Fe2Ti3N3 (space group I4/mmm) | DFT (r2SCAN) (remark: the magnetic order is undecided) | max. atomic moment: 2.61 Bohr magnetons | magnetization: 0.00 T | absolute value of the spin polarization at E_F: 0.00 % | energy gain of the FM state over the most stable alternative spin configuration: -4 meV per magnetic atom
MgGaAt5 (space group P-1) | r2SCAN+rVV10 | crystal density: 6.30 g/cm3 | energy above the lowest-energy combination of other phases: 41 meV atom⁻¹